Simulation summary

Compound	Symmetry	Case	Method	Remark	Result
alpha-quartz SiO2	-	complex of a vacancy on the O sublattice and a C dopant on an O site, N↑ − N↓ equivalent to 1 μB at q = +3 and 0 μB at q = +2, higher-lying local minimum at q = +2	hybrid DFT (HSE06)	one charge is never the lowest (negative U); the pair isn't bound at some charges; an unsure charge correction; one vibration describes it poorly; such barriers missed their lab check, and real ones can be far lower	Marcus capture barrier (electron capture at charge +3) 1.15 eV; classical capture barrier from the configuration-coordinate curves (hole capture at charge +2) 0.01 eV; Marcus capture barrier (hole capture at charge +2) 0.00 eV
polar orthorhombic HfO2	Pca21	C dopant on an O site, O site surrounded by 4 Hf atoms averaging 2.18 Å away, m_tot(q = +6) = 0 μB, m_tot(q = +5) = 1 μB, q = +6 not in its ground-state configuration	HISS	it has rearranged away from the named sites; one charge is never the lowest (negative U); an unsure charge correction; other motions may carry the capture; a lower structure may be missing; such barriers missed their lab check, and real ones can be far lower	Marcus capture barrier (electron capture at charge +6) 0.55 eV
hexagonal La2O3	P-3m1	C on O's site, net spin 2 μB at charge 0 and 1 μB at charge -1	hybrid DFT (HSE06)	the carrier changes its orbital on the way; the host also self-traps holes; such barriers missed their lab check, and real ones can be far lower	Marcus capture barrier (hole capture at charge -1) 1.71 eV
monoclinic ZrO2	-	Pt dopant on a Zr site, N↑ − N↓ equivalent to 1 μB at q = -3 and 0 μB at q = -4, higher-lying local minimum at q = -3	DD-r²SCAN	it has rearranged away from the named sites; one charge is never the lowest (negative U); the host also self-traps holes; such barriers missed their lab check, and real ones can be far lower	Marcus capture barrier (hole capture at charge -4) 1.25 eV
alpha-Al2O3	-	complex of H in an interstitial position and a C dopant on an O site, N↑ − N↓ equivalent to 0 μB at q = +3 and 1 μB at q = +2, higher-lying local minimum at q = +2	DD-r²SCAN	it has rearranged away from the named sites; one charge is never the lowest (negative U); the carrier changes its orbital on the way; one vibration describes it poorly; such barriers missed their lab check, and real ones can be far lower	Marcus capture barrier (electron capture at charge +3) 0.43 eV; classical capture barrier from the configuration-coordinate curves (hole capture at charge +2) 0.06 eV; Marcus capture barrier (hole capture at charge +2) 0.00 eV
4H-SiC	P63mc	complex of a vacancy on the Si sublattice and a Mg dopant on a Si site, both defects at cubic (k) sites of the Si sublattice, net magnetic moment 0 μB at q = 0 and 1 μB at q = -1, not the lowest-energy form but a metastable one at q = 0	hybrid DFT (HSE06)	the same atoms are lower as another defect; may be a broken-symmetry spin state; such barriers missed their lab check, and real ones can be far lower	Marcus capture barrier (hole capture at charge -1) 0.07 eV
rutile TiO2	P42/mnm	Au dopant on a Ti site, net magnetization 0 μB (q = +1), 1 μB (q = 0)	hybrid DFT (HSE06)	one charge is never the lowest (negative U); depends on the cell's size; a lower state was found; such barriers missed their lab check, and real ones can be far lower	Marcus capture barrier (electron capture at charge +1) 0.08 eV
c-In2O3	-	Ag dopant on an In site, In site surrounded by 6 O atoms averaging 2.18 Å away, m_tot(q = +1) = 1 μB, m_tot(q = 0) = 0 μB, q = 0 not in its ground-state configuration	DFT (r2SCAN)	a lower electronic state was found; the host also self-traps holes; such barriers missed their lab check, and real ones can be far lower	Marcus capture barrier (hole capture at charge 0) 0.00 eV